{"compound": "SrRh4As12", "space_group": "Im-3", "method": "r2SCAN", "dNN(Rh–As) [Å]": 2.48, "dNN(Sr–As) [Å]": 3.27}
{"compound": "SrRh3As2", "space_group": "C2/m", "method": "r2SCAN", "ρλ figure of merit along the worst transport axis [×10⁻¹⁶ Ω m²]": 71.7}
{"compound": "CuTaVS4", "space_group": "Imma", "method": "r2SCAN", "partial DOS of Cu 3d states at EF per eV and Cu atom": 0.12, "partial DOS of Ta 5d states at EF per eV and Ta atom": 0.36, "partial DOS of V 3d states at EF per eV and V atom": 1.27, "partial DOS of S 3p states at EF per eV and S atom": 0.12}
{"compound": "Hg2AsCl", "space_group": "Pmma", "method": "r2SCAN+rVV10", "dNN(Hg–As) [Å]": 2.51, "dNN(Hg–Cl) [Å]": 2.63}
{"compound": "Ta2Mn3Co", "space_group": "R-3m", "method": "r2SCAN", "magnetization [T]": 1.06, "electron spin polarisation at εF [%]": 9}
{"compound": "C7H7ClCuNO2", "space_group": "P21/c", "method": "r2SCAN+rVV10", "mean N Bader volume [Å^3]": 12.2, "mean H Bader volume [Å^3]": 5.4, "mean Cu Bader volume [Å^3]": 12.9, "mean C Bader volume [Å^3]": 9.0, "mean O Bader volume [Å^3]": 16.9, "mean Cl Bader volume [Å^3]": 27.7}
{"compound": "Y2TiIr3Si4", "space_group": "P-4m2", "method": "r2SCAN", "ε″ (interband, 0.5 eV)": 59, "ε″ (interband, 0.75 eV)": 39, "ε″ (interband, 1 eV)": 29, "ε″ (interband, 1.25 eV)": 19, "ε″ (interband, 1.5 eV)": 22, "ε″ (interband, 2 eV)": 15}
{"compound": "SrIrSiN", "space_group": "P4/nmm", "method": "r2SCAN", "E_form [eV per atom]": -1.16}